First-principles data

Crystal, Symmetry, Case, Functional, Remark, Result
tetragonal Rb2MgCdF6, "P4/mmm, #123", -, HSE06 hybrid DFT, -, calculated widest gap near the Fermi level 6.682 eV; calculated gap between filled and empty levels 6.682 eV
orthorhombic Hf6CuZn5 (001), "Immm, #71", 6.9 Å film, HSE03, -, density of states within about 0.2 eV of the Fermi level 0.726 states/eV per atom
trigonal FeCo3Ni2 (11-20), "P3m1, #156", 4.9 Å film, HSE06 hybrid DFT, doubtful, work function 4.13 eV
MgZrNb2O8, C2, -, PBEsol+SOC, -, calculated widest gap near the Fermi level 3.288 eV; calculated gap between filled and empty levels 3.288 eV
tetragonal HfNbIn (110), "I4mm, #107", 22.6 Å film, HSE06 hybrid DFT, -, calculated band gap 0.00 eV
trigonal Sn3SeTe2 (11-20), "P-3m1, #164", 4.4 Å film, revTPSS, -, ionization potential 4.72 eV
LaAg6Al2, P4/mmm, "Sn substituting for Al, 1 in 8", r2SCAN meta-GGA, -, lattice constant a 4.556 Å; lattice constant c 8.642 Å; mean distance from the doped site to its 5 nearest neighbours 2.734 Å; change in volume per atom 1.051 %
hexagonal Hf3C2Sb, "P63/mmc, #194", "neutral antimony antisite on the hafnium site (3-fold site), 48-atom cell", r2SCAN meta-GGA, -, density of states within about 0.4 eV of the Fermi level 0.324 states/eV per atom
rhombohedral Ti4Bi3Sb, "R3, #146", -, MS-PBEl, -, density of states within about 0.4 eV of the Fermi level 0.639 states/eV per atom
monoclinic Mg2Cd3HgS6, "Cm, #8", "antimony dopant on a sulfur site (next to 3 Cd and 1 Mg), 1 in 18", DFT (PBEsol), -, substitution energy 2.96 eV
monoclinic ScBi3S6, "P21/m, #11", -, HSE06 hybrid DFT, doubtful: it includes the strain energy of another functional's geometry, formation energy -0.73 eV/atom
trigonal Pb2CdSTe2 (11-20), "P-3m1, #164", 8.7 Å film, HSEsol, -, calculated smallest direct gap 1.833 eV
orthorhombic Nb2MoVS8, "Pmm2, #25", "neutral niobium vacancy defect (site 2 of 2), 24-atom cell", PBEsol+DMFT, -, largest lasting moment of a d shell in the paramagnet 0.583 μB; largest instantaneous moment of a d shell 1.817 μB
tetragonal La3V2N6 (101), "I4/mmm, #139", 11.4 Å film, PET-MAD-S 1.6 (machine-learned potential), -, surface energy 1.23 J/m2
trigonal NbCrP, "P31m, #157", "arsenic dopant on a phosphorus site (next to 6 Cr and 3 Nb), 1 in 9", AM05, -, density of states within about 0.4 eV of the Fermi level 0.721 states/eV per atom; net spin moment of the cell 0.001 μB; largest spin moment on one atom 0.001 μB
triclinic cobalt pyroborate, "P-1, #2", "chromium dopant on a cobalt site (site 2 of 2), 1 in 8", r2SCAN+rVV10, -, net spin moment of the cell 23 μB; largest spin moment on one atom 2.634 μB